When CoFe (space group P-6m2) (under +6.75% shear between [0001] and [11-20]) is calculated with PBE (remark: not the ground state), the N(E) within ~0.2 eV of EF is 1.508 states/eV per atom, the spin polarisation of the electronic states near the Fermi level is -71.94 %, the highest spin magnetic moment among all atomic sites is 2.454 μB, the E_strain is 2.094 meV atom⁻¹ and the shearing stress (τ) is 0.318 GPa. When unstrained CoFe (ordered CsCl type, Pm-3m) is measured, the ordered moment is 3.05 μB (for Fe, approximate).

When a sheet of SnNb2Se6 (on the lattice of SnNb2S6) is calculated with PBE, the electron work function is 4.86 eV.